First-principles data

CoSi2 (space group Fm-3m), free-standing 0.92 nm thick (111) film, 9 atomic layers, both faces Si-terminated and cut 0.77 Å above the next Co layer by r²SCAN (remark: not checked against measurements) -> formation energy per atom relative to the parent bulk crystal at 0 K 0.297 eV per atom, effective surface energy γ_eff at 0 K (excess energy per nominal area) 1.75 J/m²
TaN (space group P-6m2), free-standing 1.88 nm thick (0001) film, 13 atomic layers, both faces Ta-terminated by r²SCAN (remark: not checked against measurements; magnetic here, unlike the bulk, perhaps spuriously) -> formation energy per atom relative to the bulk compound at 0 K (chemical potential of excess atoms taken from tantalum metal) 0.240 eV per atom, excess energy per unit nominal surface area at 0 K with metallic tantalum as the reference for surplus atoms 3.34 J/m²
Co (space group #194), free-standing wire, 0.46 nm across and running along [2-1-10],, 4 atoms/cell by GGA-PBEsol (remark: not checked against measurements) -> formation energy per atom relative to the parent bulk crystal at 0 K 1.677 eV per atom, effective surface energy γ_eff at 0 K (excess energy per nominal area) 3.01 J/m²
IrSi (space group #62), free-standing wire, 0.62 nm across and running along [100],, 12-atom Ir6Si6 repeat unit by r²SCAN (remark: not checked against measurements; magnetic here, unlike the bulk, perhaps spuriously) -> formation energy per atom relative to the parent bulk crystal at 0 K 1.314 eV per atom, effective surface energy γ_eff at 0 K (excess energy per nominal area) 2.32 J/m²
AlPt (space group #198), free-standing wire, 1.18 nm across and running along [111],, 64-atom Al32Pt32 repeat unit by PBEsol on rescaled r2SCAN geometries (remark: not checked against measurements) -> formation energy per atom relative to the parent bulk crystal at 0 K 0.664 eV per atom, effective surface energy γ_eff at 0 K (excess energy per nominal area) 2.18 J/m²
NiSi (space group Pnma), free-standing 0.83 nm thick (010) film, 5 atomic layers by RPBE on rescaled r2SCAN geometries (remark: not checked against measurements) -> formation energy per atom relative to the parent bulk crystal at 0 K 0.303 eV per atom, effective surface energy γ_eff at 0 K (excess energy per nominal area) 1.65 J/m²
CoSi (space group #198), freestanding 0.62 nm (110) film, 12-atomic-layer slab, Si-terminated on both sides, each cut 0.58 Å above the next Co/Si layer by PBEsol on rescaled r2SCAN geometries (remark: not checked against measurements) -> formation energy per atom relative to the parent bulk crystal at 0 K 0.504 eV per atom, effective surface energy γ_eff at 0 K (excess energy per nominal area) 2.38 J/m²
Pt (space group #225), freestanding 0.68 nm (111) film, 3 monolayers by GGA-PBEsol (remark: not checked against measurements) -> formation energy per atom relative to the parent bulk crystal at 0 K 0.526 eV per atom, effective surface energy γ_eff at 0 K (excess energy per nominal area) 1.90 J/m²
NbAs (space group I41md), free-standing 2.36 nm thick (001) film, 16 atomic layers, unlike faces with the top one Nb-terminated by RPBE on rescaled r2SCAN geometries (remark: not checked against measurements) -> formation energy per atom relative to the parent bulk crystal at 0 K 0.163 eV per atom, effective surface energy γ_eff at 0 K (excess energy per nominal area) 1.71 J/m²
RhSi (space group Pnma), free-standing 0.58 nm diameter [010] nanowire, 6 atoms per repeat, as Rh3Si3 by PBEsol on rescaled r2SCAN geometries (remark: not checked against measurements) -> formation energy per atom relative to the parent bulk crystal at 0 K 1.299 eV per atom, effective surface energy γ_eff at 0 K (excess energy per nominal area) 2.23 J/m²
WSi2 (space group #139), freestanding 1.36 nm (110) film, 6 monolayers by r²SCAN (remark: not checked against measurements) -> formation energy per atom relative to the parent bulk crystal at 0 K 0.300 eV per atom, effective surface energy γ_eff at 0 K (excess energy per nominal area) 2.44 J/m²
Al3Ti (space group I4/mmm), free-standing 0.46 nm diameter [100] nanowire, D022 structure, 4 atoms per repeat, as Al3Ti by r²SCAN (remark: not checked against measurements; magnetic here, unlike the bulk, perhaps spuriously) -> formation energy per atom relative to the parent bulk crystal at 0 K 1.785 eV per atom, effective surface energy γ_eff at 0 K (excess energy per nominal area) 2.09 J/m²
Pd2Si (space group #189), free-standing wire, 0.56 nm across and running along [0001],, 6-atom Pd4Si2 repeat unit by PBEsol on rescaled r2SCAN geometries (remark: not checked against measurements; partly reconstructed from the ideal cut) -> formation energy per atom relative to the parent bulk crystal at 0 K 1.181 eV per atom, effective surface energy γ_eff at 0 K (excess energy per nominal area) 1.88 J/m²
NiAl (space group Pm-3m), free-standing 0.65 nm diameter [111] nanowire, 14 atoms per repeat, as Al7Ni7 by RPBE on rescaled r2SCAN geometries (remark: not checked against measurements) -> formation energy per atom relative to the parent bulk crystal at 0 K 0.833 eV per atom, effective surface energy γ_eff at 0 K (excess energy per nominal area) 1.78 J/m²
WC (space group P-6m2), free-standing 0.43 nm thick (0001) film, 3 atomic layers, both faces W-terminated by r²SCAN (remark: not checked against measurements) -> formation energy per atom relative to the bulk compound at 0 K (chemical potential of excess atoms taken from tungsten metal) 1.066 eV per atom, excess energy per unit nominal surface area at 0 K with metallic tungsten as the reference for surplus atoms 3.48 J/m²
AlIr (space group #221), free-standing wire, 0.57 nm across and running along [111],, 10-atom Al5Ir5 repeat unit by PBEsol on rescaled r2SCAN geometries (remark: not checked against measurements) -> formation energy per atom relative to the parent bulk crystal at 0 K 1.665 eV per atom, effective surface energy γ_eff at 0 K (excess energy per nominal area) 2.86 J/m²